Computed values

At the MACE-MPA-0 (machine-learned potential) level, Y3Pt2Ni (space group P4/mmm) shows a mean atomic volume of 20.9 Å^3/atom.

At the GGA-PBEsol level, Fe substituting for Cr in CrCu7 (space group Fm-3m) (1 in 4) shows a substitution energy of -0.16 eV.

At the LDA level, the Ca-Ni-Cu compound CaNiCu4 (space group P-6m2) shows an electronic DOS in a window of about ±0.4 eV centered on the Fermi energy of 0.377 states/eV per atom.

According to r²SCAN+D3(BJ), Cd2STe (space group Pmn2_1) has a formation energy of -0.66 eV atom⁻¹.

At the r²SCAN level, the (110) facet of Zr-In-Al compound Zr2InAl (space group Pmmm) (thickness t = 5.0 Å) shows a workfunction of 4.18 eV.

According to HSE06, Na3Ba3AsSb2 (space group P-62m) has a calculated direct band gap of 1.262 eV.

According to PBEsol+DMFT, the (111) surface of Ti6Al2C (space group Fm-3m) (14.1 Å film) has a maximum PM-phase persistent d-shell moment of 0.334 μ_B and an instantaneous d-shell moment (maximum over sites) of 1.644 μ_B.

According to OFR2, Ba2CuO4 (space group Fmmm) has a calculated band gap of 0.00 eV.